First-principles data

Crystal  Case  Functional  Remark  Result
free-standing (011) slab of antipolar orthorhombic (Pbca) Hf$_{0.5}$Zr$_{0.5}$O$_{2}$ with 12 cation layers  indexed on a 10.0 × 5.2 × 5.1 Å cell, Hf and Zr in alternate planes, bare  r2SCAN+rVV10  not checked against measurements  average Bader charge per cation in cation layer 1 from the higher-E$_{vac}$ surface 2.58 e; average Bader charge per cation in cation layer 2 from the higher-E$_{vac}$ surface 2.64 e; average Bader charge per cation in cation layer 3 from the higher-E$_{vac}$ surface 2.67 e; average Bader charge per cation in cation layer 4 from the higher-E$_{vac}$ surface 2.67 e; average Bader charge per cation in cation layer 5 from the higher-E$_{vac}$ surface 2.67 e; average Bader charge per cation in cation layer 6 from the higher-E$_{vac}$ surface 2.67 e
unsupported 6-cation-layer slab model of the (100) surface of cubic fluorite CeO$_{2}$ (Fm-3m)  with 1 × (3 O replaced by 2 N) on each face per 29 Å² cell  r2SCAN+rVV10  not checked against measurements  mean cation q$_{Bader}$ (cation layer 1 from the surface, two-face average) 2.09 e; mean cation q$_{Bader}$ (cation layer 2 from the surface, two-face average) 2.30 e; mean cation q$_{Bader}$ (cation layer 3 from the surface, two-face average) 2.38 e
freestanding (001)-oriented monoclinic ZrO$_{2}$ (P21/c) thin film with a thickness of 6 cation layers  with 3 H2O taken up on each face per 27 Å² cell  r2SCAN+rVV10  not checked against measurements  mean cation q$_{Bader}$ (cation layer 1 from the surface, two-face average) 2.70 e; mean cation q$_{Bader}$ (cation layer 2 from the surface, two-face average) 2.68 e; mean cation q$_{Bader}$ (cation layer 3 from the surface, two-face average) 2.67 e